Simulation summary

We ran SevenNet-0 (machine-learned potential) on cadmium(II) oxide [F-43m, #216] and found that its G_H is 17.99 GPa, its polycrystalline Young's modulus (Hill) is 50.51 GPa, its elastic stiffness coefficient c11 is 99.45 GPa, its elastic stiffness coefficient c12 is 81.93 GPa, its elastic stiffness coefficient c44 is 29.00 GPa and its VRH Poisson's ratio is 0.404.

We ran PBEsol on ZrTiC2 [R-3m, #166] and found that its cell parameter a is 3.181 angstrom, its unit cell dimension c is 15.49 angstrom, its mass per unit volume is 5.985 g/cm^3, its mean distance to the closest neighbouring atom is 2.222 angstrom and its shortest interatomic distance d_min is 2.199 angstrom.

We ran PBE on the (100) facet of gamma''-Ni3Nb [I4/mmm, #139] (5.5 Å film) and found that its mean distance to the closest neighbouring atom is 2.508 angstrom, its film thickness (nucleus to nucleus) is 3.642 angstrom and its shortest interatomic distance d_min is 2.484 angstrom.

When a (001) film of niobium(IV) carbide (about 11 Å thick) is calculated with PBEsol, the density of states within about 0.2 eV of the Fermi energy is 0.371 states/eV per atom.

When a sheet of W2Se3S [Cm, #8] (1 layer) is calculated with LDA (remark: doubtful: it includes the strain energy of another functional's geometry), the ΔE_f is -0.61 eV/atom.

We ran LDA on a neutral S vacancy (next to 3 Cd and 3 Pb) in Pb2CdS2Se [P3m1] (24-atom cell) and found that its calculated largest gap near E_F is 0.317 eV and its calculated HOMO-LUMO energy gap ΔE_HL is 0.080 eV.

When HfWN2 [P-6m2, #187] is calculated with PET-OMAD-S (machine-learned potential), the volume per atom is 10.8 Å3/atom.

When silicon incorporated on the phosphorus sublattice (site 1 of 3) in a sheet of germanium phosphide (1 in 18) is calculated with PBE+D3 (remark: doubtful), the CBM depth below vacuum is 5.17 eV.

When NaBiSe2 [Fd-3m, #227] is calculated with PBE0, the calculated VBM–CBM gap is 2.67 eV.

When ZrWN2O2 [C2/m, #12] is calculated with PBEsol (remark: doubtful: the differences between the cells may be largely numerical noise or rounding), the average electron effective mass is 0.62 mₑ.

We ran PBEsol on the (110) facet of ZrTaSi4 [F222, #22] (6.4 Å film) and found that its mean distance to the closest neighbouring atom is 2.502 angstrom, its film thickness (nucleus to nucleus) is 5.776 angstrom and its shortest interatomic distance d_min is 2.413 angstrom.

When aluminum incorporated on the lead sublattice in L12 Pt3Pb [Pm-3m, #221] (1 in 8) is calculated with PBEsol (remark: doubtful), the density of states within about 0.4 eV of the Fermi energy is 0.342 states/eV per atom.

When cadmium incorporated on the bismuth sublattice (site 1 of 2) in ScBi2GaO6 [R3, #146] (1 in 8) is calculated with PBEsol, the substitution energy is 1.74 eV.

When the (010) surface of InGaAlAs3 [Imm2] (4.1 Å film) is calculated with PBE, the valence band maximum below the vacuum level is 5.08 eV.

We ran PBE on the (11-20) surface of B2NP [P3m1] (5.8 Å film) (remark: doubtful: it includes the strain energy of another functional's geometry) and found that its surface energy σ is -0.52 J m⁻².

We ran PBE on the (010) surface of Bi2Sb2Se3Te3 [Cm] (4.2 Å film) and found that its surface energy σ is 0.15 J m⁻².